First-principles data

## Ta on Mo's site in amorphous Mo2C, mean over sites
r2SCAN meta-GGA results
remark: not checked against measurements; a learned potential made the glass; sites were chosen for an easy hop of the host's atom
E_bind to an adjacent Mo vacancy (> 0 for attraction): 0.08 eV
activation barrier for a jump into an adjacent vacant Mo site: 0.97 eV
E_a(vacancy hop) − E_a(Mo self-hop), from barrier difference minus vacancy binding: -0.17 eV